Computed values

SrAgZnAl<sub>2</sub> (space group Imm2, #44) | GGA-PBEsol | volume 20.9 Å³/atom